First-principles data

At the r²SCAN+rVV10 level, MoFeGe(100) surface in No. 216 (no spin) shows an electron work function of 4.07 eV. At the r²SCAN level, Fe$_{3}$Ge(110) surface in No. 225 shows an electron work function of 4.62 eV. According to r²SCAN, Zr$_{3}$Ag$_{2}$B$_{4}$(0001) surface in No. 166 has an electron work function of 3.41 eV. According to r²SCAN, Co$_{3}$Zn(100) surface in No. 225 has an electron work function of 4.17 eV.